Y4CoSe3 (P2/c), (121) surface by r2SCAN (remark: on (121), O next to Y, H to Co and Y) => DFT-r2SCAN reaction barrier for H2O dissociation from the adsorbed molecular precursor 0.15 eV, final-state energy for H2O dissociation onto adjacent sites (r2SCAN) -2.58 eV, H2O dissociation TS energy (r2SCAN) -0.786 eV
Heusler GaIr2Mn by r2SCAN => highest magnetic moment on any atom 3.74 μ_B, net magnetization 0.00 T, absolute value of the spin polarization at EF 0.00 %, energy of the lowest non-ferromagnetic order relative to the ferromagnetic state -40 meV per magnetic atom
orthorhombic NiO3Y perovskite by r2SCAN => mass density 6.19 g/cm3, energy above the convex hull of competing phases -50 meV/atom, crystal binding energy relative to isolated atoms 5.98 eV atom⁻¹, N(EF) 0.11 per eV per atom
DyFe6Ge6 (Cmcm), (0 1 0)-oriented surface by RPBE => H adsorption energy (RPBE) -0.28 eV, RPBE-calculated adsorption energy E_ads for OH -0.94 eV, difference in adsorption energy (H minus OH) calculated with the RPBE functional 0.66 eV
C2MgO6Sr (R-3) by r2SCAN => r2SCAN electronic dielectric constant 2.63
Ba3Lu2O6 (Cmce), neutral Lu vacancy by r2SCAN => M_tot(with vacancy) − M_tot(pristine) 1 μ_B
La3As2Se (Immm) by r2SCAN+rVV10 => shear modulus 43 GPa, elastic modulus (E) 109 GPa
Cd3Se2S (Cc), interstitial Cu by the study of a defect (r2SCAN+rVV10, against HSE06's band edges) => defect formation enthalpy at mid-gap EF under the growth conditions most favourable to the defect 0.65 eV, ΔEf of the interstitial (EF at mid-gap, μ of the pure element) 0.65 eV
Sr16OsV7O32 (Pmmm) by r2SCAN+U (remark: the magnetic order is undecided) => highest magnetic moment on any atom 1.18 μ_B, net magnetization 0.02 T
Ca2Rh2Zn (Immm) by r2SCAN => rms Fermi velocity 5.57 10⁵ m/s, plasma frequency for light polarized along a 4.16 eV, ωp (E ∥ b) 4.78 eV, c-axis plasma frequency 3.01 eV
olivine-type CaGeMgO4, neutral O vacancy by r2SCAN => M_tot(with vacancy) − M_tot(pristine) 0.00 μ_B
Ir2B (P63/mmc) by LDA => magnetic moment per atom 0.0 Bohr magnetons per atom